Calculated properties

Q: What does LAK with a full core hole on r2SCAN geometries give for an O atom (neighbours Ga at 1.84 Å (which has 4 O), Zn at 2.04 Å (5 O), In at 2.13 Å (6 O)) in amorphous InGaZnO4 (defect-free, quenched sample 8, 1 eV broadening, energy scale calibrated to ZnO's measured peak) (remark: such values missed their lab check; a learned potential made the glass)?
A: The onset of the O K-edge absorption (where the cross-section reaches 0.25 Mb) is 531.64 eV, the centroid of the O K-edge absorption (over 528 to 548 eV) is 538.68 eV, the peak energy of the O K-edge absorption (1st of 2 peaks) is 534.2 eV and the peak energy of the O K-edge absorption (2nd of 2 peaks) is 538.0 eV.